DFT results

Mg3NiPd2Sn3 (I-4m2)
functional: r2SCAN, from the optical spectrum
Drude plasma frequency: 6.48 eV

TlRa2TaO6 (Fm-3m)
functional: r2SCAN
mass per unit volume: 10.04 g cm⁻³
formation energy ΔEcp relative to the most competing phases: -59 meV/atom
E_coh: 5.61 eV per atom

CaSc2S4 (Cmcm)
functional: r2SCAN+rVV10
magnetization M: 0.0 μ_B/atom

LiCaAs (Pnma)
functional: HSE06
theoretical smallest direct gap: 1.81 eV

InSiTe3 (P-31m)
functional: rev-vdW-DF2
formation energy from the elements: -0.2 eV per atom

Cd2Ge3O8 (C2/m), temperature: 300
functional: Boltzmann equation in PET-MAD, on a structure that the potential relaxed and DFT didn't
fractional contribution of the wave-like channel to κph at T = 300 K from the BTE using a machine-learning potential (MLP): 5 %
relative weight of the four-phonon channel in the scattering of phonons that carry heat, from MLIP-based Boltzmann transport at 300 K: 4 %
phonon MFP at 50% of cumulative κL at 300 K from the Boltzmann transport equation with an MLIP: 45.9 nm

LiPtH (P4/mmm)
functional: PBEsol
electrical resistivity due to phonon scattering at 300 K along the least resistive direction, with spin-orbit interaction: 2.04 uOhm cm
ρ_max/ρ_min over crystal directions (SOC included): 2.05
phonon-limited resistivity at 77 K from the Ziman formula, including spin-orbit coupling: 0.44 uOhm cm
temperature coefficient of resistivity (TCR) due to electron-phonon scattering at 300 K, including spin-orbit interaction: 0.499 % per K
Drude momentum relaxation time at T = 300 K including spin–orbit interaction: 22.4 fs
plasma frequency (PBEsol+SOC): 8.39 eV

BaLaAu2Sb2 (P-3m1)
functional: PBEsol with the coupling to phonons
γ: 11.51 mJ/(mol K²)